First-principles data

When a pair made of a Ga substitutional on Si and an O interstitial defect (Ga$_\text{Si}$–O$_\text{i}$) in 4H-SiC (P6$_{3}$mc) (4H polytype, charge 0, spin 1/2, on the quasi-cubic site of Si, about Cs symmetry, nucleus: Si with 1 O at 1.65 Å and 3 C at 1.84 to 1.85 Å, 2.63 Å from the atom with the most spin) is calculated with PBEsol on HSE06 geometries (remark: the isotropic part lacks core polarization), the isotropic part of the ²⁹Si hyperfine tensor is -62.1 MHz and the axial spin-dipolar term b of the ²⁹Si A-tensor (A∥ = a$_{iso}$ + 2b) is -3.91 MHz.